DFT results

| Formula | Symmetry | Case | Functional | Result |
|---|---|---|---|---|
| AlAs₄Ga₂In | No. 8 | - | HSE06@PBE | calculated E_g (direct) 0.891 eV |
| CaCl₆PbSn | No. 149 | biaxially strained by +2.4% in the (0001) plane | PET-OMat-S (machine-learned potential) | strain energy per atom 3.582 meV/atom; average in-plane stress (tensile positive) 0.767 GPa |
| Cr₂MoN₄Nb | No. 156 | - | rSCAN | atomic volume 9.2 Å3/atom |
| Mn₃WZn₄ | No. 123 | - | PBEsol | net magnetization 1.16 μB per atom |